{"formula": "Mg4Hf4Cu3AgIn4", "sg": "P-43m", "xc": "DFT-r2SCAN", "mean atomic volume [Å³/atom]": 19.0}
{"formula": "Cu2HgSnSe3Te", "sg": "Cm", "xc": "SevenNet-0 (machine-learned potential)", "mean atomic volume [Å³/atom]": 27.0}
{"formula": "TaMo3", "sg": "P4/nmm", "xc": "PET-OMAD-S (machine-learned potential)", "mean atomic volume [Å³/atom]": 15.8}
{"formula": "ZrGe3", "sg": "Cmcm", "xc": "PBEsol+D3(BJ)", "mean atomic volume [Å³/atom]": 17.3}
{"formula": "zinc-blende GaSb", "sg": "F-43m", "xc": "DFT (LDA)", "mean atomic volume [Å³/atom]": 28.1}
{"formula": "SrMg2O3", "sg": "Immm", "xc": "DFT-r2SCAN", "mean atomic volume [Å³/atom]": 12.2}
{"formula": "Y4CoNi3Sn2", "sg": "Cm", "xc": "DFT-PBEsol", "mean atomic volume [Å³/atom]": 19.5}
{"formula": "RhSn4", "sg": "I41/acd", "xc": "DFT-PBEsol", "mean atomic volume [Å³/atom]": 22.8}
{"formula": "Ag2In2Se3S", "sg": "Pc", "xc": "MACE-MPA-0 (machine-learned potential)", "mean atomic volume [Å³/atom]": 28.3}
{"formula": "TlHgInCl6", "sg": "P312", "xc": "DFT-PBEsol", "mean atomic volume [Å³/atom]": 29.9}
{"formula": "K2Ni4Te3Se", "sg": "Amm2", "xc": "DFT-PBEsol", "mean atomic volume [Å³/atom]": 22.0}
{"formula": "SrCuInS3", "sg": "P21/m", "xc": "DFT-HSE06", "mean atomic volume [Å³/atom]": 21.7}
{"formula": "CaMgY2", "sg": "P4/mmm", "xc": "DFT-r2SCAN", "mean atomic volume [Å³/atom]": 32.8}
{"formula": "W6Ag", "sg": "C2/m", "xc": "DFT-PBEsol", "mean atomic volume [Å³/atom]": 15.8}
{"formula": "Sr2TiRuO6", "sg": "Fm-3m", "xc": "DFT-PBEsol", "mean atomic volume [Å³/atom]": 11.8}
{"formula": "Ag3ScAl2O6", "sg": "C2/m", "xc": "DFT (LDA)", "mean atomic volume [Å³/atom]": 11.4}